With r²SCAN+U, we obtain for Cr3Mg3O8 (R-3m, No. 166) an optical reflectivity R at 450 nm of 13 %, an optical reflectivity R at 550 nm of 11 %, an optical reflectivity R at 633 nm of 11 % and an optical reflectivity R at 650 nm of 11 %. With DFT-r2SCAN, we obtain for BaNiSi (P213, No. 198) an optical reflectivity R at 450 nm of 50 %, an optical reflectivity R at 550 nm of 56 %, an optical reflectivity R at 633 nm of 53 % and an optical reflectivity R at 650 nm of 52 %. With DFT-r2SCAN, we obtain for V8W3Zr (P3m1, No. 156) an optical reflectivity R at 450 nm of 61 %, an optical reflectivity R at 550 nm of 60 %, an optical reflectivity R at 633 nm of 62 % and an optical reflectivity R at 650 nm of 61 %. With DFT-r2SCAN, we obtain for Ca2NiP2Pt (Pmc21, No. 26) an optical reflectivity R at 450 nm of 41 %, an optical reflectivity R at 550 nm of 48 %, an optical reflectivity R at 633 nm of 47 % and an optical reflectivity R at 650 nm of 47 %. With DFT-r2SCAN, we obtain for BiO8TeY2 (Cmmm, No. 65) an optical reflectivity R at 450 nm of 12 %, an optical reflectivity R at 550 nm of 13 %, an optical reflectivity R at 633 nm of 11 % and an optical reflectivity R at 650 nm of 11 %. Calculations on Ga2NiPt (C2/m, No. 12) with DFT-r2SCAN yield an optical reflectivity R at 450 nm of 45 %, an optical reflectivity R at 550 nm of 50 %, an optical reflectivity R at 633 nm of 54 % and an optical reflectivity R at 650 nm of 55 %. Calculations on PtRh2Zn (I-4m2, No. 119) with DFT-r2SCAN yield an optical reflectivity R at 450 nm of 69 %, an optical reflectivity R at 550 nm of 64 %, an optical reflectivity R at 633 nm of 66 % and an optical reflectivity R at 650 nm of 66 %. Calculations on AlCu (P4/nmm, No. 129) with DFT-r2SCAN yield an optical reflectivity R at 450 nm of 71 %, an optical reflectivity R at 550 nm of 69 %, an optical reflectivity R at 633 nm of 69 % and an optical reflectivity R at 650 nm of 70 %. With DFT-r2SCAN, we obtain for Ni3Ti-type Pd3Zr an optical reflectivity R at 450 nm of 62 %, an optical reflectivity R at 550 nm of 61 %, an optical reflectivity R at 633 nm of 57 % and an optical reflectivity R at 650 nm of 56 %. With DFT-r2SCAN, we obtain for MgPt2Zn6 (C2/m, No. 12) an optical reflectivity R at 450 nm of 59 %, an optical reflectivity R at 550 nm of 61 %, an optical reflectivity R at 633 nm of 64 % and an optical reflectivity R at 650 nm of 65 %. With DFT-r2SCAN, we obtain for BaRhGa3 (Imma) an optical reflectivity R at 450 nm of 55 %, an optical reflectivity R at 550 nm of 55 %, an optical reflectivity R at 633 nm of 56 % and an optical reflectivity R at 650 nm of 55 %. With DFT-r2SCAN, we obtain for CuMg2Zn3 (P63/mmc, No. 194) an optical reflectivity R at 450 nm of 74 %, an optical reflectivity R at 550 nm of 75 %, an optical reflectivity R at 633 nm of 74 % and an optical reflectivity R at 650 nm of 75 %. Calculations on ZnZr8 (I4/mmm, No. 139) with DFT-r2SCAN yield an optical reflectivity R at 450 nm of 54 %, an optical reflectivity R at 550 nm of 53 %, an optical reflectivity R at 633 nm of 62 % and an optical reflectivity R at 650 nm of 62 %. Calculations on BBaPt2 (Ima2, No. 46) with DFT-r2SCAN yield an optical reflectivity R at 450 nm of 40 %, an optical reflectivity R at 550 nm of 43 %, an optical reflectivity R at 633 nm of 52 % and an optical reflectivity R at 650 nm of 52 %. Calculations on AgBa5Ga2 (I4/mcm, No. 140) with DFT-r2SCAN yield an optical reflectivity R at 450 nm of 40 %, an optical reflectivity R at 550 nm of 54 %, an optical reflectivity R at 633 nm of 62 % and an optical reflectivity R at 650 nm of 63 %. Calculations on TaSb2 (I4/mcm) with DFT-r2SCAN yield an optical reflectivity R at 450 nm of 50 %, an optical reflectivity R at 550 nm of 52 %, an optical reflectivity R at 633 nm of 51 % and an optical reflectivity R at 650 nm of 51 %. Calculations on AlAu2Zn (C2/m, No. 12) with DFT-r2SCAN yield an optical reflectivity R at 450 nm of 74 %, an optical reflectivity R at 550 nm of 74 %, an optical reflectivity R at 633 nm of 72 % and an optical reflectivity R at 650 nm of 72 %. Calculations on Sc2GeAs (R-3m) with DFT-r2SCAN yield an optical reflectivity R at 450 nm of 41 %, an optical reflectivity R at 550 nm of 37 %, an optical reflectivity R at 633 nm of 42 % and an optical reflectivity R at 650 nm of 45 %. Calculations on La3MgPt (C2/m, No. 12) with DFT-r2SCAN yield an optical reflectivity R at 450 nm of 56 %, an optical reflectivity R at 550 nm of 61 %, an optical reflectivity R at 633 nm of 66 % and an optical reflectivity R at 650 nm of 66 %. With DFT-r2SCAN, we obtain for Zr2Ni2Cu (Immm) an optical reflectivity R at 450 nm of 55 %, an optical reflectivity R at 550 nm of 56 %, an optical reflectivity R at 633 nm of 57 % and an optical reflectivity R at 650 nm of 58 %. With DFT-r2SCAN, we obtain for Be2Nb (Fd-3m, No. 227) an optical reflectivity R at 450 nm of 58 %, an optical reflectivity R at 550 nm of 52 %, an optical reflectivity R at 633 nm of 53 % and an optical reflectivity R at 650 nm of 55 %. With r²SCAN+rVV10, we obtain for SScSe2 (Cmcm, No. 63) an optical reflectivity R at 450 nm of 46 %, an optical reflectivity R at 550 nm of 49 %, an optical reflectivity R at 633 nm of 70 % and an optical reflectivity R at 650 nm of 70 %. Calculations on Ir2RuSc8 (C2/m, No. 12) with DFT-r2SCAN yield an optical reflectivity R at 450 nm of 45 %, an optical reflectivity R at 550 nm of 48 %, an optical reflectivity R at 633 nm of 49 % and an optical reflectivity R at 650 nm of 49 %. With DFT-r2SCAN, we obtain for Ge6Nb10P (P-31m, No. 162) an optical reflectivity R at 450 nm of 48 %, an optical reflectivity R at 550 nm of 51 %, an optical reflectivity R at 633 nm of 57 % and an optical reflectivity R at 650 nm of 58 %.